Computed values

| compound | case | theory | remark | base-10 logarithm of the unimolecular rate constant from the adsorbed state in s⁻¹ at 250 °C |
|---|---|---|---|---|
| amorphous HfO2 with 6.7 OH per nm² | reaction HfCl4 → HfCl3* + Cl* at a full inhibitor layer of dichlorodimethylsilane (bound by SiMe2Cl2 + H* → SiC2H6Cl* + HCl; 3.3 per nm²), 1.19 nm² cell, gas at 10 Pa | transition-state theory on rev-vdW-DF2//r²SCAN+rVV10 | not checked against measurements; an unconfirmed saddle; one patch of a glass that a learned potential made; with estimated vibrations | -9.3 |